At the harmonic transition-state theory on r²SCAN+rVV10//rev-vdW-DF2 level, the reaction RuH(PF3)* → RuH* + PF3* on Ru(0001) (remark: the same calculation in rev-vdW-DF2 missed its lab check on barriers; the barrier may be far too high, as the path may not begin at the reactant's lowest pose; the path may not begin at the reactant's pose; the saddle is mainly another motion than the bond's breaking) shows a log10 of the backward rate constant in site⁻¹ s⁻¹ at 300 °C and unit coverages of 7.8.

According to RPBE//r²SCAN+rVV10, the etch step (*Si)2(*SiH)SiH + HCl(g) → (*Si)2SiHCl + *SiH2 (HCl breaking the Si-Si dimer bond; doped with As; As in place of a subsurface Si, two bonds from the site) on (2×1)-reconstructed Si(100) surface with each dimer atom capped by a single H (in-plane cell area of 1.18 nm²) (remark: not checked against measurements; a state is metallic, and so sensitive to the k-mesh) has an energy of adsorption before reaction (negative = favourable) of 0.07 eV.

According to transition-state theory on ωB97M-V//r²SCAN+rVV10, the reaction O-VOCl2* + H2O → O-VOCl(OH)* + HCl (co-reactant's ligand exchange; following O-H* + VOCl3 → O-VOCl2* + HCl; the grafted V is bonded to one O of the surface) on α-cristobalite SiO2(101) with 4.9 single silanols per nm² (1.63 nm² cell) (remark: r2SCAN+rVV10 missed its lab check on barriers; the products lie above the transition state) has a log₁₀ of the first-order rate constant for reaction from the adsorbed state, in s⁻¹, at 300 °C of 6.0 and a log₁₀ of the first-order rate constant for reaction from the adsorbed state, in s⁻¹, at 400 °C of 6.8.

At the PBE0-D3(BJ) on r²SCAN+rVV10 geometries level, the reaction Si-O + H2O → Si-OH + H-O of one molecule with one Si-O bond in HfSiO4 in the amorphous state (one scissile bond (1.65 Å, chosen for a low TS), attacked Si center bound to 4 O, leaving-group O to 1 Si and 2 Hf at 102° and 127° to the scissile bond) (remark: the same calculation in r2SCAN+rVV10 missed its lab check on reaction energies; a learned potential made the glass; other bonds change too; the search is unsure in glasses with a metal; the attacked bond doesn't fully break) shows an energy of reaction from the separated gas molecule and glass, negative when energetically favored of -0.68 eV.

At the DFT-LDA level, Li-P co-doped wurtzite AlN with 16.7% Li and 16.7% P on the cation sites (zero pressure, one Al32Li8P8N48 SQS) (remark: the gap is narrow, which makes responses unsure) shows a low-frequency dielectric constant for E ⊥ c, clamped cell of 11.28 and a clamped static relative permittivity along the c axis of 12.58.

At the ωB97X-D3(BJ) level, the gas-phase conversion of TiI4 to Ti(SiH3)I3 via silylation by Si2H6 with release of SiH3I shows an internuclear separation of the reacting Ti–I bond in the first reactant of 2.49 angstrom, a Mayer bond index for the Ti-I bond that reacts in the first reactant of 1.33, an atomic charge of Ti in the first reactant from Hirshfeld population analysis of 0.17 e, a reactive silicon–silicon bond length in the second reactant of 2.33 angstrom, a Si–Si Mayer BO (reacting bond of reactant 2) of 0.95 and a Hirshfeld partial charge on Si at the reaction site of the second reactant of 0.2 e.

At the HSE06 + Boltzmann transport with a constant mean free path level, CuZr2 in I4/mmm (after r2SCAN structural relaxation) (remark: not checked against measurements; the lattice has imaginary phonons at 295 K in one or more functionals) shows a transverse orbital magnetoresistance Δρ/ρ at Bλ = 100 T nm (averaged over three axes) of 2.4 %, a transverse orbital magnetoresistance Δρ/ρ at Bλ = 1000 T nm (averaged over three axes) of 54 %, an orbital LMR at B × MFP = 100 T nm (mean of three axes) of 1.1 % and an orbital LMR at B × MFP = 1000 T nm (mean of three axes) of 17 %.

According to ωB97M-V/SMD//B3LYP-D4 with no outer waters, [Mn(HO2)2(H2O)4] (solvent: water) (octahedral, sextet, ligand bound by 2 O, protonated at O ×2; ligand, in any protonation state: peroxide) has an IAO partial charge of Mn of 1.42 e, an average charge of one HO2 ligand from intrinsic atomic orbital analysis of -0.78 e, an IAO group charge averaged over the water ligands of 0.03 e, a max q_IAO(H) of 0.428 e and an integrated spin density on Mn of 4.77.

At the r²SCAN+rVV10 level, the band of the bend of CH bonded to two C (mixed with the skeletal bend at C bonded to two C and N; the 8th highest in wavenumber of 8 such; one mode per cell) at the reacting site after the step aniline → NHPh* + H* (aniline dissociates at a bond to H) on Cu(111) with no preadsorbed species (simulation cell of 0.9 nm²) (remark: not checked against measurements; the product may have lower forms) shows an infrared intensity per cell for polarization perpendicular to the surface of 11 km/mol.

According to B3LYP-D4/C-PCM, the first transition state in the aqueous cleavage of the Si-O bond of SiH(OH)2-OSiH3 (a cluster model of hydrogen silsesquioxane) by F⁻ (3 further explicit waters, etchant at 1 mol/L, associative path; at this point: Si-F forms) has an interatomic distance r(Si-O) for the bond to the departing group of 1.679 angstrom, a magnitude of the imaginary frequency ν‡ of 118 cm-1, a length of the forming Si–F bond of 2.265 angstrom and an angle between the incoming and leaving groups at the reaction center of 175 degrees.

According to rev-vdW-DF2//r²SCAN+rVV10, HfBr4 adsorbed on bare Cu2O(111) (coverage 0.81 per nm², intact) (remark: not checked against measurements; partly dissociated, with a bond stretched by over 18%; the gap nearly closes, so it's sensitive to the cell and method; the surface is metastable, as it has a lower form; a bond of the surface opens) has an E_slab+ads − E_slab − E_ads,free of -3.87 eV.

At the PBE0-D3(BJ)//ωB97X-D3(BJ) level, the gas-phase dissociative ionization e⁻ + hfac → CF3CCHC(O)CF3 + O⁺ + 2 e⁻ (parent molecule: the neutral radical of the hexafluoroacetylacetonato ligand) (remark: not checked against measurements) shows a thermochemical onset at 0 K of 19.17 eV.